H6Cu3ZnO6Cl2 [P-3m1, #164], Fe-for-Cu substitution, sublattice concentration 1/6; r²SCAN+rVV10; net spin moment of the cell: 9 μB; largest spin moment on one atom: 3.721 μB
Ge2As2Te5 [P-3m1], V substituting for Ge, 1 in 8; r²SCAN+rVV10; net spin moment of the cell: 3 μB; largest spin moment on one atom: 2.677 μB
TlCu2InCl6 (thallium copper indium chloride) [R-3, #148], Ti-for-In substitution, sublattice concentration 1/4; WC; net spin moment of the cell: 0.999 μB; largest spin moment on one atom: 0.806 μB
scheelite-type calcium molybdate [I4_1/a, #88], Ga-for-Mo substitution, sublattice concentration 1/4; DFT-LDA; net spin moment of the cell: 3 μB; largest spin moment on one atom: 0.364 μB
LiCuIn2S4 (lithium copper indium sulfide) [I-4, #82], Ni-for-Cu substitution, sublattice concentration 1/4; r²SCAN+rVV10; net spin moment of the cell: 1 μB; largest spin moment on one atom: 0.900 μB
SrCaPI [R3m, #160], neutral vacancy on the Sr sublattice, 28-site supercell; MS1; net spin moment of the cell: 2 μB; largest spin moment on one atom: 0.228 μB
silver tetraiodozincate [Pmn2_1, #31], Bi-for-Zn substitution, sublattice concentration 1/4; DFT (PBEsol); net spin moment of the cell: 1 μB; largest spin moment on one atom: 0.352 μB
MgNiO2 (magnesium nickel oxide) [Pmmm, #47], Cl-for-O substitution (next to 4 Mg and 2 Ni), sublattice concentration 1/24; DFT (PBEsol) (remark: doubtful); net spin moment of the cell: 0.000 μB; largest spin moment on one atom: 1.272 μB
Ga3P2As [P6_3mc, #186], Cd-for-Ga substitution (next to 1 As and 3 P), sublattice concentration 1/24; DFT (PBEsol) (remark: doubtful); net spin moment of the cell: 0.487 μB; largest spin moment on one atom: 0.036 μB
Ca2Ni2OF11 [P1, #1], middle dopant pair; DFT-LDA; net spin moment of the cell: 0.000 μB; largest spin moment on one atom: 0.000 μB
wurtzite cadmium selenide [P6_3mc, #186], Nb-for-Cd substitution, Nb doping level: 5.56%; DFT (PBEsol) (remark: doubtful: the moment doesn't fit the electron count, so bands are partly filled on this k-mesh); net spin moment of the cell: 2.019 μB; largest spin moment on one atom: 1.307 μB
Sn3Ge12Si [P3m1], neutral F interstitial, 48-atom cell; DFT (PBEsol) (remark: doubtful); net spin moment of the cell: 0.173 μB; largest spin moment on one atom: 0.014 μB